First-principles data

Formula  Case  Functional  Remark  Result
indium vacancy (V_In) close to the interface between amorphous Al₂O₃ and amorphous In₃GaZn₂O₈  2.3 Å into the a-In₃GaZn₂O₈ from interface 1  r2SCAN  one site in one model; the glass itself may hold the carrier; the defect moves or rebonds away from this site; includes a wider rearrangement of the stack; the same calculation in HSE06 missed its lab check  Et − Ev (+2/+1), a-In₃GaZn₂O₈ 0.14 eV
an O vacancy near the interface of amorphous HfO2 on amorphous In3GaZn2O8  6.6 Å into the amorphous In3GaZn2O8 from interface 2, at a site bonded to 1 Ga + 1 In + 1 Zn  HSE06  one site in one model; a metastable level; the defect moves or rebonds away from this site; a nearby site is lower; a lower state of another sort isn't counted; this method missed its lab check  Et − Ev (+1/0), a-In₃GaZn₂O₈ 1.12 eV; CTL (+1/0) depth below the a-In₃GaZn₂O₈ CBM 1.15 eV; Et − Ev (+1/0), a-HfO₂ 1.34 eV; CTL (+1/0) depth below the a-HfO₂ CBM 4.21 eV